Computed values

insertion reaction Nb(CH3)3Cl2 + SiF2 → Nb(SiF2CH3)(CH3)2Cl2 in the gas phase / ωB97X-D3(BJ) / Nb Hirshfeld charge (product): 0.65 e / Si Hirshfeld charge (product): 0.35 e